Simulation summary

formula  symmetry  system  functional  remark  result  experiment
B2 PdCu  Pm-3m, No. 221  -  r2SCAN  -  mean Fermi velocity 4.318 10⁵ m/s; Drude plasma energy (mean over directions) 5.968 eV; resistivity times mean free path, ρλ (mean over directions) 9.934 10⁻¹⁶ Ω m²  -
anti-CdI2-type ditantalum carbide  -  (0001) plane strained biaxially by -3.6%  PBEsol  doubtful  mean Fermi velocity 3.929 10⁵ m/s  -
hexagonal Sn2CuIn  P-6m2, No. 187  -  PBE  doubtful  mean Fermi velocity 10.43 10⁵ m/s  -
L12 PdCu3  Pm-3m  on the lattice of AuCu3  PBEsol  doubtful  mean Fermi velocity 6.205 10⁵ m/s  -
hcp rhenium  -  (10-10) plane strained biaxially by +1.5%  PBE  doubtful  mean Fermi velocity 4.935 10⁵ m/s  -
α-titanium  P63/mmc, No. 194  -2.4% biaxial (0001) strain at constant perpendicular cell length  r2SCAN  doubtful  mean Fermi velocity 3.033 10⁵ m/s  -
hexagonal TiMoCu2  P-6m2, No. 187  -  r2SCAN+rVV10  doubtful  mean Fermi velocity 3.106 10⁵ m/s  -
cubic rhenium(VI) oxide  -  -  PBE  -  mean Fermi velocity 8.687 10⁵ m/s  -
TiCoCu2  P4mm  -  LDA  -  mean Fermi velocity 2.680 10⁵ m/s  -
TaNbP2  P4/mmm  -  PBEsol  doubtful  mean Fermi velocity 6.251 10⁵ m/s  -
dhcp lanthanum metal  -  -  LDA+SOC  doubtful  mean Fermi velocity 2.375 10⁵ m/s  -
hexagonal ordered Hf0.5Ti0.5N  P-6m2, No. 187  -  PBE  doubtful  mean Fermi velocity 3.992 10⁵ m/s  -
tetragonal NaSn  P4/mmm, No. 123  -  rev-vdW-DF2  -  mean Fermi velocity 10.03 10⁵ m/s  -
B2 ZrRu  Pm-3m  -  WC  doubtful  mean Fermi velocity 6.232 10⁵ m/s  -
trigonal AuCu2In  P3m1, No. 156  -  PBEsol  doubtful  mean Fermi velocity 8.827 10⁵ m/s  -
hcp elemental magnesium  -  at 1 GPa  PBEsol  -  mean Fermi velocity 10.32 10⁵ m/s; shear modulus (Hill average) 21.77 GPa; Young's modulus (Hill average) 55.69 GPa; elastic constant C11 72.96 GPa; elastic constant C12 31.41 GPa; elastic constant C13 23.11 GPa  Mg (P63/mmc) at ambient pressure: shear modulus = 17 GPa (298 K, annealed), Young's modulus = 44.7 GPa, C11 = 59.4 GPa (single crystal, 298 K); Mg (hcp, P63/mmc) at ambient pressure: C12 = 25 GPa (single crystal, 298 K); Mg (hexagonal, P63/mmc) at ambient pressure: C13 = 21 GPa (single crystal, 298 K, adiabatic)